Computed values

Bi2As2Se3 [R-3m] was studied in optB86b-vdW, where its calculated density equals 7.21 g/cm³, its energy relative to competing phases equals 55 meV per atom and its N(E_F) equals 0.07 per eV per atom.
Within r2SCAN+U, Mg2MnWO6 [R3] is found to have a calculated density of 5.86 g/cm³ and an energy relative to competing phases of 17 meV per atom.
Within r2SCAN+rVV10, HgIn [R-3m] (without spin polarization) is found to have a calculated density of 10.54 g/cm³, a cohesive energy per atom of 1.72 eV per atom and a N(E_F) of 0.408 per eV per atom.
Within r²SCAN, Rb4Hf5O12 [P-3m1] is found to have a calculated density of 7.69 g/cm³, an energy relative to competing phases of -1 meV per atom and a cohesive energy per atom of 6.47 eV per atom.
Within r2SCAN+rVV10, KLi2BO3 [Pnma] is found to have a calculated density of 2.32 g/cm³, an energy relative to competing phases of 1 meV per atom and a cohesive energy per atom of 5.07 eV per atom. As measured, it has a density of 2.2 g/cm³ (single crystal, directly measured density).
In4AsP3 [Amm2] was studied in r²SCAN, where its calculated density equals 4.93 g/cm³, its energy relative to competing phases equals 5 meV per atom and its cohesive energy per atom equals 3.20 eV per atom.
Tl2Cu3(SeO3)6 [P-1] was studied in r2SCAN+U, where its calculated density equals 5.39 g/cm³ and its energy relative to competing phases equals -9 meV per atom.
Within r²SCAN, CrFeAs2 [Pnnm] is found to have a calculated density of 6.66 g/cm³, an energy relative to competing phases of 45 meV per atom, a cohesive energy per atom of 3.68 eV per atom and a N(E_F) of 0.49 per eV per atom.
HfTa2C3 [P-3m1] was studied in r²SCAN, where its calculated density equals 13.85 g/cm³, its energy relative to competing phases equals -2 meV per atom, its cohesive energy per atom equals 8.36 eV per atom and its N(E_F) equals 0.24 per eV per atom.
Within r²SCAN, wurtz-stannite Li2CdGeO4 is found to have a calculated density of 4.70 g/cm³, an energy relative to competing phases of -23 meV per atom and a cohesive energy per atom of 4.37 eV per atom.
Within r²SCAN, ScRu2P2 [I4/mmm] is found to have a calculated density of 7.00 g/cm³, an energy relative to competing phases of -10 meV per atom, a cohesive energy per atom of 5.72 eV per atom and a N(E_F) of 0.36 per eV per atom.
ZnAlF5·2H2O [Imma] was studied in r2SCAN+D4, where its calculated density equals 3.11 g/cm³ and its energy relative to competing phases equals -6 meV per atom.